When the reaction Al(C2H5)3* → Al(C2H5)2* + C2H5* on Al-terminated γ-TiAl(110) precovered with 3.7 N(CH3)2 per nm² (slab area 1.37 × 10⁻¹⁴ cm² per cell) is calculated with optB88-vdW//rev-vdW-DF2 (remark: the same calculation in rev-vdW-DF2 missed its lab check on clean surfaces' barriers; the barrier may be far too high, as the path may not begin at the reactant's lowest pose; the layer rearranges into a higher form than its reference, and a lower one may exist; getting through the layer probably has a higher barrier; it binds differently on the clean surface), the energy of the transition state less that on the clean surface, both relative to the gas is 1.03 eV.